compound, symmetry, theory, largest longitudinal e [C/m²], largest longitudinal d [pC/N], largest shear d [pC/N], size of hydrostatic d [pC/N], largest longitudinal g [mV m/N], largest thickness coupling k2 [%]
RhThSb, F-43m, r2SCAN+rVV10 and r2SCAN, 0.30, 4.0, 6.9, 0.0, 17.6, 0.2
Ag3P11, Cm, DFT-r2SCAN, 0.20, 2.5, 3.5, 0.9, 25.5, 0.4
NO3Br, P212121, r2SCAN+rVV10 and r2SCAN, 0.08, 3.2, 19.1, 0.0, 46.4, 0.3
Bi12GeO20, I23, DFT-r2SCAN, 1.25, 24.7, 42.8, 0.0, 65.4, 4.7
In2Cu2O5, Pna2_1, r2SCAN and HSE06, 0.05, 0.2, 0.4, 0.4, 1.7, 0.0
KN3H8, C222_1, r2SCAN+rVV10 and r2SCAN, 0.04, 2.1, 8.3, 0.0, 42.1, 0.1
ordered ZnSn0.5Ge0.5P2, I-4, DFT-r2SCAN, 0.04, 0.4, 1.0, 0.0, 3.4, 0.0
ZnMg2TeO6, R3, DFT-r2SCAN, 1.05, 8.4, 15.6, 5.3, 81.1, 4.5